First-principles data

DFT-r2SCAN gives an O atom (bonded to 3 In and 1 Zn; 2.99 Å from the defect) at an O vacancy holding one H (charge -1; as H on metal; the missing O was bonded to 3 In; nearest metals In at 1.9 Å, In at 2.2 Å, In at 2.2 Å, Zn at 3.5 Å and Zn at 3.5 Å) in amorphous In-Ga-Zn oxide (In:Ga:Zn = 3:1:2) (remark: such values missed their lab check; a learned potential made the glass; it may ionize in a larger cell; metals trap two of the electrons, and in HSE06 such forms are almost never as stable as charge +1; includes a lasting rearrangement of the glass) a ¹⁷O quadrupole coupling constant (C_Q) of -3.29 MHz and an EFG asymmetry parameter η of 0.43. HSE06 on r2SCAN geometries gives an O atom (bonded to 2 Ga and 1 Zn; 2.64 Å from the defect) at interstitial H (charge -1; as a hydroxyl; nearest metals Ga at 2.4 Å, Ga at 2.4 Å, Ga at 2.6 Å, Ga at 2.9 Å and Ga at 3.0 Å) in amorphous Ga-Zn mixed oxide with a molar Ga-to-Zn ratio of 2:1 (remark: such values missed their lab check; a learned potential made the glass; metals trap two of the electrons; includes a lasting rearrangement of the glass) a ¹⁷O quadrupole coupling constant (C_Q) of 4.85 MHz. LAK on r2SCAN geometries predicts that an O atom (bonded to 2 Ga and 1 Zn; 3.25 Å from the defect) at an O vacancy with one H 3.7 Å away (charge -1; as H on metal; the missing O was bonded to 1 In, 1 Ga and 2 Zn; the metals nearest to the vacant site are Ga at 1.2 Å, Ga at 1.7 Å, Ga at 2.8 Å, Zn at 3.0 Å and In at 3.3 Å) in a-InGaZnO4 (cooling rate 3 K/ps) (remark: such values missed their lab check; a learned potential made the glass; it may ionize in a larger cell; metals trap two of the electrons, and in HSE06 such forms are almost never as stable as charge +1) has a ¹⁷O quadrupole coupling constant (C_Q) of 4.75 MHz. DFT-r2SCAN predicts that an O atom (bonded to 3 In; to 4 In without the defect; 1.54 Å from the defect) at an O vacancy holding two H (charge +2; as one H on metal and a hydroxyl; the missing O was bonded to 2 In and 2 Zn; nearest metals In at 1.9 Å, Zn at 2.1 Å, Zn at 2.2 Å, In at 2.6 Å and Zn at 3.7 Å) in amorphous In-Ga-Zn oxide (In:Ga:Zn = 5:1:3) (remark: such values missed their lab check; a learned potential made the glass) has a ¹⁷O quadrupole coupling constant (C_Q) of -4.02 MHz and an EFG asymmetry parameter η of 0.60. r2SCAN with semicore states gives an O atom (bonded to 1 In, 1 Ga and 1 Zn at 1.86 to 2.03 Å) in amorphous In-Ga-Zn oxide (In:Ga:Zn = 1:1:4) (defect-free, quenched sample 5) (remark: such values missed their lab check; a learned potential made the glass) a ¹⁷O quadrupole coupling constant (C_Q) of 4.56 MHz. DFT-r2SCAN predicts that an O atom (bonded to 2 In and 1 Zn; 3.90 Å from the defect) at interstitial H (charge -1; as a hydroxyl; nearest metals Zn at 2.4 Å, In at 2.6 Å, In at 2.7 Å, Ga at 2.9 Å and Zn at 2.9 Å) in In-Ga-Zn oxide (amorphous, 1:1:2 metal atomic ratio) (remark: such values missed their lab check; a learned potential made the glass; it may ionize in a larger cell; metals trap two of the electrons, and in HSE06 such forms are almost never as stable as charge +1; includes a lasting rearrangement of the glass) has a ¹⁷O quadrupole coupling constant (C_Q) of 3.56 MHz and an EFG asymmetry parameter η of 0.37. LAK on r2SCAN geometries gives an O atom (bonded to 3 Ga; 3.74 Å from the defect) at interstitial H (charge -1; as a hydroxyl; nearest metals Ga at 2.3 Å, Ga at 2.4 Å, Ga at 2.4 Å, Zn at 2.7 Å and Ga at 3.1 Å) in amorphous Ga-Zn mixed oxide with a molar Ga-to-Zn ratio of 5:1 (remark: such values missed their lab check; a learned potential made the glass; metals trap two of the electrons; includes a lasting rearrangement of the glass) a ¹⁷O quadrupole coupling constant (C_Q) of 5.89 MHz. DFT-r2SCAN predicts that an O atom (bonded to 2 In and 1 Ga; 2.23 Å from the defect) at an O vacancy (charge +2; the missing O was bonded to 3 In and 1 Ga; nearest metals Ga at 2.0 Å, In at 2.3 Å, In at 2.7 Å, In at 2.8 Å and In at 3.1 Å) in amorphous In-Ga mixed oxide with a molar In-to-Ga ratio of 3:1 (remark: such values missed their lab check; a learned potential made the glass) has a ¹⁷O quadrupole coupling constant (C_Q) of -4.22 MHz and an EFG asymmetry parameter η of 0.84. LAK on r2SCAN geometries predicts that an O atom (bonded to 1 Ga and 3 Zn; 2.91 Å from the defect) at an O vacancy with one H 3.5 Å away (charge -1; as H on metal; the missing O was bonded to 1 In, 1 Ga and 1 Zn; the metals nearest to the vacant site are Zn at 1.7 Å, In at 1.9 Å, In at 2.4 Å, Zn at 3.3 Å and In at 3.4 Å) in In-Ga-Zn oxide (amorphous, 2:1:2 metal atomic ratio) (remark: such values missed their lab check; a learned potential made the glass; it may ionize in a larger cell; metals trap two of the electrons, and in HSE06 such forms are almost never as stable as charge +1) has a ¹⁷O quadrupole coupling constant (C_Q) of -3.09 MHz. HSE06 on r2SCAN geometries gives an O atom (bonded to 2 Ga and 2 Zn; 2.73 Å from the defect) at an O vacancy (charge +2; the missing O was bonded to 4 Zn; nearest metals Zn at 1.8 Å, Zn at 2.1 Å, Zn at 2.4 Å, Zn at 2.5 Å and Ga at 3.0 Å) in amorphous Ga-Zn mixed oxide with a molar Ga-to-Zn ratio of 1:1 (remark: such values missed their lab check; a learned potential made the glass) a ¹⁷O quadrupole coupling constant (C_Q) of 3.22 MHz. HSE06 on r2SCAN geometries predicts that an O atom (bonded to 3 Ga; to 1 In and 3 Ga without the defect; 2.95 Å from the defect) at an O vacancy (charge +2; the missing O was bonded to 2 Ga and 1 Zn; nearest metals Ga at 2.3 Å, Zn at 2.4 Å, Ga at 2.6 Å, Ga at 3.5 Å and Ga at 3.6 Å) in In-Ga-Zn oxide (amorphous, 1:4:1 metal atomic ratio) (remark: such values missed their lab check; a learned potential made the glass) has a ¹⁷O quadrupole coupling constant (C_Q) of 4.83 MHz. LAK on r2SCAN geometries predicts that an O atom (bonded to 1 In, 1 Ga and 2 Zn; 3.19 Å from the defect) at an O vacancy holding one H (charge +1; as H on metal; the missing O was bonded to 2 In, 1 Ga and 1 Zn; nearest metals Ga at 1.7 Å, In at 2.2 Å, In at 2.5 Å, Zn at 2.5 Å and Ga at 3.2 Å) in In-Ga-Zn oxide (amorphous, 2:1:3 metal atomic ratio) (remark: such values missed their lab check; a learned potential made the glass) has a ¹⁷O quadrupole coupling constant (C_Q) of 1.66 MHz. HSE06 on r2SCAN geometries predicts that an O atom (bonded to 1 Ga and 3 Zn; to 1 Ga and 2 Zn without the defect; 3.58 Å from the defect) at interstitial H (charge -1; as a hydroxyl; nearest metals Ga at 2.4 Å, Zn at 2.5 Å, Zn at 2.5 Å, Zn at 2.7 Å and Zn at 2.7 Å) in amorphous Ga-Zn mixed oxide with a molar Ga-to-Zn ratio of 1:2 (remark: such values missed their lab check; a learned potential made the glass; metals trap two of the electrons, and in HSE06 such forms are almost never as stable as charge +1; includes a lasting rearrangement of the glass) has a ¹⁷O quadrupole coupling constant (C_Q) of -3.23 MHz. LAK on r2SCAN geometries gives an O atom (bonded to 3 Ga at 1.82 to 2.01 Å) in amorphous Ga2O3 (defect-free, quenched sample 7) (remark: such values missed their lab check; a learned potential made the glass) a ¹⁷O quadrupole coupling constant (C_Q) of 5.93 MHz. LAK on r2SCAN geometries gives an O atom (bonded to 4 In at 2.08 to 2.27 Å) in amorphous In-Zn mixed oxide with a molar In-to-Zn ratio of 5:1 (defect-free, quenched sample 5) (remark: such values missed their lab check; a learned potential made the glass; the sign means little, as η is near 1) a ¹⁷O quadrupole coupling constant (C_Q) of -2.54 MHz. LAK on r2SCAN geometries predicts that an O atom (bonded to 2 In and 2 Zn at 1.93 to 2.24 Å) in In-Ga-Zn oxide (amorphous, 5:1:6 metal atomic ratio) (defect-free, quenched sample 5) (remark: such values missed their lab check; a learned potential made the glass) has a ¹⁷O quadrupole coupling constant (C_Q) of 3.99 MHz.